First-principles data

BaNi (R-3m); r2SCAN+rVV10 (remark: metallic, and in good metals electrons carry most of the heat); B/G ratio: 3.67; longitudinal elastic wave velocity (vl): 2.41 km s⁻¹; S-wave velocity VS: 1.08 km s⁻¹; average elastic wave velocity vm: 1.22 km s⁻¹; Debye temperature TD: 114 K; minimum lattice thermal conductivity: 0.25 W/(m·K)
LaBr2F (R3m); r2SCAN+rVV10; principal EFG component Vzz at the La site: 14.3 ×10²¹ V/m²; electric field gradient asymmetry η at the lanthanum nucleus: 0.00; magnitude of CQ(La): 71.2 MHz; position of the highest-frequency peak in the lanthanum NQR spectrum: 15.3 MHz; principal EFG component Vzz at the F site: -4.98 ×10²¹ V/m²; electric field gradient asymmetry η at the fluorine nucleus: 0.00
B20 RhGe (P213); DFT (r2SCAN); bulk modulus K: 97 GPa
PtAu2Sn2Ge2 (C2/m); DFT (r2SCAN) (remark: metallic, and in good metals electrons carry most of the heat); B/G ratio: 3.01; longitudinal elastic wave velocity (vl): 3.47 km s⁻¹; S-wave velocity VS: 1.67 km s⁻¹; average elastic wave velocity vm: 1.87 km s⁻¹; Debye temperature TD: 203 K; minimum lattice thermal conductivity: 0.50 W/(m·K)
α-BaZr(PO4)2 (C2/m); DFT (r2SCAN); magnitude of CQ(Zr): 30.3 MHz; position of the highest-frequency peak in the zirconium NQR spectrum: 8.87 MHz; principal EFG component Vzz at the P site: -2.90 ×10²¹ V/m²; electric field gradient asymmetry η at the phosphorus nucleus: 0.02
WCrSi2 (P4mm); DFT (r2SCAN); G: 158 GPa; elastic modulus: 389 GPa; Poisson's ratio (μ): 0.23; theoretical density: 9.47 g/cm³; bulk modulus (K): 240 GPa; elastic anisotropy (universal index): 0.75
Y5ZrP6 (C2/m); DFT (r2SCAN); interband contribution to ε2 at 0.5 eV: 3.1; interband contribution to ε2 at 0.75 eV: 0.89; interband contribution to ε2 at 1 eV: 0.94; interband contribution to ε2 at 1.25 eV: 5.1; interband contribution to ε2 at 1.5 eV: 7.0; interband contribution to ε2 at 2 eV: 10
La2Pd3AgAs4 (P-4m2); DFT (r2SCAN); E_f: -0.92 eV/atom